Simulation summary

mBJ gives zinc-blende BeS (under biaxial strain of +1.5% in the (111) plane, other dimensions fixed) an electron effective mass of 0.41 electron masses.
revTPSS gives tetragonal KLiSn4Cl10 in I422, tetragonal an electron effective mass of 0.58 electron masses.